Computed values

polar o-HfO$_{2}$ co-doped on the cation sublattice with Al (3.12%) and V (3.12%), σ = 0, Hf$_{30}$AlVO$_{64}$ SQS (one configuration), monodomain, direction 1 = longest axis, direction 3 = +P defined from the fluorite structure / HSE06 hybrid DFT (remark: not checked against measurements) / elastic stiffness coefficient c44 (Voigt notation): 84 GPa / elastic stiffness coefficient c55 (Voigt notation): 66 GPa / elastic stiffness coefficient c66 (Voigt notation): 110 GPa
polar orthorhombic Hf$_{0.5}$Zr$_{0.5}$O$_{2}$ whose cation sites are 6.25% La and 3.12% Si, with 1.56% of the O sites vacant to compensate, σ = 0, Zr$_{15}$Hf$_{14}$La$_{2}$SiO$_{63}$ SQS (one configuration), monodomain, direction 1 = longest axis, direction 3 = +P defined from the fluorite structure / r2SCAN+rVV10 (remark: not checked against measurements) / elastic stiffness coefficient c44 (Voigt notation): 80 GPa / elastic stiffness coefficient c55 (Voigt notation): 70 GPa / elastic stiffness coefficient c66 (Voigt notation): 105 GPa
polar orthorhombic HfO$_{2}$ whose cation sites are 6.25% Al and 3.12% Ti, with 1.56% of the O sites vacant to compensate, σ = 0, Hf$_{29}$Al$_{2}$TiO$_{63}$ SQS (one configuration), monodomain, direction 1 = longest axis, direction 3 = +P defined from the fluorite structure / HSE06 hybrid DFT (remark: not checked against measurements) / elastic stiffness coefficient c44 (Voigt notation): 74 GPa / elastic stiffness coefficient c55 (Voigt notation): 43 GPa / elastic stiffness coefficient c66 (Voigt notation): 96 GPa
polar orthorhombic (Pca21) Hf0.25Zr0.75O2 with Ce on 3.12% of the cation sites, stress-free, one quasi-random Zr24Hf7CeO64 cell, single domain, axis 1 the long one and 3 along the polarization as counted from fluorite / DFT (PBEsol) (remark: not checked against measurements) / elastic stiffness coefficient c44 (Voigt notation): 83 GPa / elastic stiffness coefficient c55 (Voigt notation): 84 GPa / elastic stiffness coefficient c66 (Voigt notation): 120 GPa
polar orthorhombic (Pca21) HfO$_{2}$ with Y on 6.25% of the cation sites and compensating vacancies on 1.56% of the O sites, biaxially strained (-1%) (111) film, one Hf$_{30}$Y$_{2}$O$_{63}$ special quasi-random supercell, monodomain state, direction 1 the long axis and direction 3 the polar axis, with P measured from fluorite / r2SCAN+rVV10 (remark: not checked against measurements) / elastic stiffness coefficient c44 (Voigt notation): 93 GPa / elastic stiffness coefficient c55 (Voigt notation): 92 GPa / elastic stiffness coefficient c66 (Voigt notation): 130 GPa
vacancy-compensated HfO$_{2}$:Sr (space group Pca21, 6.25 at.% Sr on a cation basis, 3.12% of O sites empty, dopants filling neighboring cation planes ⊥ c in turn), at zero stress, Hf$_{30}$Sr$_{2}$O$_{62}$ supercell without domain walls, tensor axes: 1 long axis, 3 along P (P = 0 in fluorite) / DFT (PBEsol) (remark: not checked against measurements) / elastic stiffness coefficient c44 (Voigt notation): 79 GPa / elastic stiffness coefficient c55 (Voigt notation): 72 GPa / elastic stiffness coefficient c66 (Voigt notation): 105 GPa
polar orthorhombic (Pca21) Hf0.5Zr0.5O2 with Ti on 6.25% of the cation sites, (001) film at +3% biaxial strain, one quasi-random Hf15Zr15Ti2O64 cell, single domain, axis 1 the long one and 3 along the polarization as counted from fluorite / DFT-LDA (remark: not checked against measurements) / elastic stiffness coefficient c44 (Voigt notation): 80 GPa / elastic stiffness coefficient c55 (Voigt notation): 55 GPa / elastic stiffness coefficient c66 (Voigt notation): 94 GPa
polar orthorhombic (Pca21) Hf$_{0.5}$Zr$_{0.5}$O$_{2}$ with Y on 6.25% of the cation sites and compensating vacancies on 1.56% of the O sites, biaxially strained (-2%) (111) film, one Hf$_{15}$Zr$_{15}$Y$_{2}$O$_{63}$ special quasi-random supercell, monodomain state, direction 1 the long axis and direction 3 the polar axis, with P measured from fluorite / DFT-LDA (remark: not checked against measurements) / elastic stiffness coefficient c44 (Voigt notation): 86 GPa / elastic stiffness coefficient c55 (Voigt notation): 89 GPa / elastic stiffness coefficient c66 (Voigt notation): 127 GPa
Hf$_{0.5}$Zr$_{0.5}$O$_{2}$ in the polar orthorhombic phase (space group Pca2_1, No. 29) with uncompensated V_O on 1.56% of O sites, biaxially strained (0%) (001) film, one Hf$_{16}$Zr$_{16}$O$_{63}$ special quasi-random supercell, monodomain state, direction 1 the long axis and direction 3 the polar axis, with P measured from fluorite / r2SCAN+rVV10 (remark: not checked against measurements) / elastic stiffness coefficient c44 (Voigt notation): 93 GPa / elastic stiffness coefficient c55 (Voigt notation): 95 GPa / elastic stiffness coefficient c66 (Voigt notation): 134 GPa
Pca2₁ ZrO$_{2}$ with 6.25% Si on the cation sites, biaxially strained (+1%) (111) film, one Zr$_{30}$Si$_{2}$O$_{64}$ special quasi-random supercell, monodomain state, direction 1 the long axis and direction 3 the polar axis, with P measured from fluorite / DFT-LDA (remark: not checked against measurements) / elastic stiffness coefficient c44 (Voigt notation): 74 GPa / elastic stiffness coefficient c55 (Voigt notation): -3 GPa / elastic stiffness coefficient c66 (Voigt notation): 86 GPa
polar orthorhombic (Pca21) ZrO$_{2}$ with La on 6.25% of the cation sites and H on 3.12% of the anion sites, σ = 0, Zr$_{30}$La$_{2}$O$_{62}$H$_{2}$ SQS (one configuration), monodomain, direction 1 = longest axis, direction 3 = +P defined from the fluorite structure / DFT (PBEsol) (remark: not checked against measurements) / elastic stiffness coefficient c44 (Voigt notation): 79 GPa / elastic stiffness coefficient c55 (Voigt notation): 76 GPa / elastic stiffness coefficient c66 (Voigt notation): 107 GPa
polar orthorhombic (Pca21) HfO2 with Y on 12.5% of the cation sites and F on 6.25% of the anion sites, stress-free, one quasi-random Hf28Y4O60F4 cell, single domain, axis 1 the long one and 3 along the polarization as counted from fluorite / DFT (PBEsol) (remark: not checked against measurements) / elastic stiffness coefficient c44 (Voigt notation): 82 GPa / elastic stiffness coefficient c55 (Voigt notation): 84 GPa / elastic stiffness coefficient c66 (Voigt notation): 117 GPa